{"formula": "YSc₄N₅", "sg": "R-3m, rhombohedral", "xc": "PET-OMAD-S (machine-learned potential)", "lowest ω_opt(Γ) (< 0 if imaginary) [cm-1]": 116.5}
{"formula": "BVC₂", "sg": "P6₃mc, hexagonal", "xc": "PBEsol", "cell volume per atom [Å³ per atom]": 8.8}
{"formula": "GaYBN3", "sg": "P3m1", "xc": "PBE", "cell volume per atom [Å³ per atom]": 11.9}
{"formula": "bcc Fe", "sg": "Im-3m", "xc": "PBEsol", "average DOS within approximately ±0.2 eV of the Fermi level [states/eV per atom]": 0.954, "average vF [10⁵ m/s]": 4.144, "spin polarization ratio near the Fermi energy [%]": 44.33, "largest single-site spin moment (m_max) [μB]": 2.070, "experiment": "ordered moment 2.2 μB (for Fe, polarized neutron diffraction)"}
{"formula": "Li₃Al₂", "sg": "R-3m, rhombohedral", "case": "using the Li₃In₂ cell parameters", "xc": "optB88-vdW", "average DOS within approximately ±0.2 eV of the Fermi level [states/eV per atom]": 0.235}
{"formula": "cubic ZrO2", "sg": "Fm-3m", "xc": "PBEsol", "me* [m0]": 0.78}
{"formula": "GeSiO4", "sg": "C2", "case": "+4.5% biaxial strain in the (001) plane", "xc": "HSE06@PBE", "calculated band gap [eV]": 5.96}
{"formula": "TiSiC₂", "sg": "P3m1, trigonal", "case": "(0001) biaxial strain, ε = -0.75%", "xc": "HSE06", "calculated band gap [eV]": 1.71}
{"formula": "Sr2TiRuO6", "sg": "P4/mmm", "case": "+1.6% biaxial strain in the (001) plane", "xc": "PBEsol", "remark": "doubtful", "spin polarization ratio near the Fermi energy [%]": 13.12, "largest single-site spin moment (m_max) [μB]": 0.278}
{"formula": "LiHg2Al2", "sg": "P4/nmm", "xc": "PBEsol", "ρ [g/cm^3]": 7.289, "mean NN distance [Å]": 2.720, "lattice parameter along the a axis [Å]": 4.169, "unit-cell parameter c [Å]": 12.12, "avg. 1NN shell distance (Hg site) [Å]": 2.856}
{"formula": "MgSnO₂", "sg": "P3m1, trigonal", "xc": "PBEsol", "ρ [g/cm^3]": 4.975, "mean NN distance [Å]": 2.089, "lattice parameter along the a axis [Å]": 3.268, "unit-cell parameter c [Å]": 18.94, "mean distance d_avg of the 4 nearest atoms from the Sn site [Å]": 2.310}
{"formula": "LiNa₂CuS₂", "sg": "P-6m2, hexagonal", "xc": "PBEsol", "remark": "doubtful", "hole effective mass (harmonic mean over directions) [m0]": 0.271}